Simulation summary

Calculations on BaTa2Se5S (Cm) with DFT (LDA) (remark: doubtful: it includes the strain energy of another functional's geometry) yield a formation energy of -0.89 eV per atom.
Calculations on the (100) surface of In3Ga2P5 (I-4m2) (4.0 Å film) with DFT-PBEsol yield a surface energy of 0.60 J/m².
Calculations on the V(Ag)^× defect (site 1 of 4) in Sr3Ag8Sn (Cm, No. 8) (supercell size: 36 atoms) with DFT (r2SCAN) yield a density of states within about 0.4 eV of the Fermi level of 0.389 states/eV per atom.
With hybrid DFT (HSE06), we obtain for the (101) surface of IrAuSn4 (P4/mmm, No. 123) (15.0-Å-thick slab) a density of states within about 0.2 eV of the Fermi level of 0.330 states/eV per atom.
With hybrid DFT (HSE06), we obtain for the (010) surface of CuPdBiSe3 (P212121, No. 19) (7.9-Å-thick slab) a calculated band gap of 0.93 eV.
With OFR2, we obtain for TiCu4Al (Cmmm, No. 65) a density of states within about 0.4 eV of the Fermi level of 0.311 states/eV per atom.
In the lab, undoped TiO2 (anatase, I41/amd) shows a band gap of 3.2 eV. With DD-PBE0, we obtain for the Sr(Ti) defect in anatase (titanium dioxide) (sublattice concentration 1/10) (remark: doubtful: the cell's symmetry or starting geometry may have kept it from a lower structure) a calculated widest gap near the Fermi level of 3.521 eV and a calculated gap between filled and empty levels of 3.521 eV.
Calculations on MgV2Cl6 (C2/m, No. 12) with r2SCAN+D3(BJ) (remark: not the ground state) yield a largest spin moment on one atom of 2.621 μB.
With mBEEF, we obtain for the V(O)^× defect (4-fold site) in Sr2IrInO6 (C2/m, No. 12) (supercell size: 30 atoms) a density of states within about 0.4 eV of the Fermi level of 0.328 states/eV per atom, a spin polarisation near the Fermi level of -65.15 %, a net spin moment of the cell of 4 μB and a largest spin moment on one atom of 0.932 μB.
With hybrid DFT (HSE06), we obtain for Ag2Cu7Al3 (Imm2, No. 44) a density of states within about 0.4 eV of the Fermi level of 0.230 states/eV per atom.
Calculations on CsRbAuP (Ama2, No. 40) with DFT (r2SCAN) yield a lattice constant a of 6.596 Å, a lattice constant b of 7.626 Å and a lattice constant c of 10.63 Å.
Calculations on the Sb(Ca)^× defect in Ca2Pd3Sb2 (C2/m, No. 12) (vs. pure elements, 28 atoms/cell) with r2SCAN+SOC (remark: doubtful: it includes the strain energy of another functional's geometry) yield a formation energy of 1.91 eV.
Calculations on Zr2RuGe2 (P4/mbm) with DFT (r2SCAN) yield a lattice constant a of 6.474 Å, a lattice constant c of 4.168 Å, a density of 8.151 g/cm³, a mean distance to the nearest neighbour of 2.590 Å and a shortest distance between two atoms of 2.508 Å.
With DFT-PBEsol, we obtain for Mg3Zn3Se4O2 (R32) a calculated band gap of 0.00 eV.
Calculations on the V(Mg)^× defect in MgTi2Rh3 (P4/mmm, No. 123) (supercell size: 24 atoms) with optB86b-vdW yield a density of states within about 0.4 eV of the Fermi level of 0.731 states/eV per atom.
With hybrid DFT (HSE06), we obtain for the (010) surface of Sr2ZnAl3 (Cm, No. 8) (4.7-Å-thick slab) a density of states within about 0.2 eV of the Fermi level of 0.814 states/eV per atom.
With DFT (r2SCAN), we obtain for ZrSc2Pt3Zn3 (Amm2) a mean distance from Zr to its 11 nearest neighbours of 2.943 Å.
With DFT-PBEsol, we obtain for the Cu(Co) defect (next to 4 Al and 4 Ga) in Co4Ga3Al (P4/mmm, No. 123) (sublattice concentration 1/16) (remark: doubtful) a net spin moment of the cell of 1.566 μB.
With DFT-PBEsol, we obtain for the (11-20) surface of Ru3RhCo3 (R3m, No. 160) (5.2-Å-thick slab) a density of states within about 0.2 eV of the Fermi level of 1.544 states/eV per atom, a spin polarisation near the Fermi level of -3.93 % and a largest spin moment on one atom of 1.766 μB.
Calculations on As substituting for Se (site 1 of 6) in Cs2ZnP2Se6 (P-1) (1 in 24) with RS-DDH yield a net spin moment of the cell of 1 μB and a largest spin moment on one atom of 0.268 μB.
With DFT-PBEsol, we obtain for Ti4GaC2S (P-6m2, No. 187) a density of states within about 0.2 eV of the Fermi level of 0.287 states/eV per atom, a shear modulus (Hill average) of 130.8 GPa, a Young's modulus (Hill average) of 311.1 GPa, an elastic constant C11 of 342.7 GPa, an elastic constant C12 of 76.95 GPa and an elastic constant C13 of 87.20 GPa.
With DFT (r2SCAN), we obtain for the V(Cu)^× defect (3-fold site) in YScCu (P31m, No. 157) (supercell size: 27 atoms) a density of states within about 0.4 eV of the Fermi level of 0.816 states/eV per atom.
Calculations on the (100) surface of NbRhNi (Amm2, No. 38) (9.6-Å-thick slab) with DFT (r2SCAN) yield a surface energy of 2.49 J/m².
Calculations on SrMg5Se6 (C2/m) with hybrid DFT (HSE06) yield a hole mass (harmonic mean over directions) of 0.387 m_e.
Calculations on the (100) surface of InGa5N6 (C2) (9.7 Å film) with DFT (r2SCAN) yield an ionization potential of 5.99 eV.
Calculations on the (010) surface of V3C (Cmcm, No. 63) (12.6-Å-thick slab) with PET-MAD-S 1.6 (machine-learned potential) yield a surface energy of 2.89 J/m².
Calculations on the In(Sb)^× defect (site 2 of 4) in Au4In3SnSb4 (Cm, No. 8) (vs. pure elements, 36 atoms/cell) with DFT (r2SCAN) yield a formation energy of -0.71 eV.
Calculations on a 2D form of TaNiTe2 (Pmna, No. 53) (number of layers: 2) with HSE06+D3(BJ) yield a calculated band gap of 0.00 eV.
With hybrid DFT (HSE06), we obtain for the (110) surface of BaGeP2 (I-42d) (5.1 Å film) a surface energy of 0.45 J/m².
With DFT-PBEsol, we obtain for the (10-10) surface of MnSn (P6/mmm, No. 191) (16.9-Å-thick slab) a work function of 4.15 eV.
With SevenNet-0 (machine-learned potential), we obtain for Sc2Zr2Se5S (Pm, No. 6) a volume of 24.4 Å³ per atom.
Calculations on Ni3PtAg2Cu2Al8 (Fmm2, No. 42) with PET-OMat-S (machine-learned potential) yield a formation energy of -0.31 eV per atom.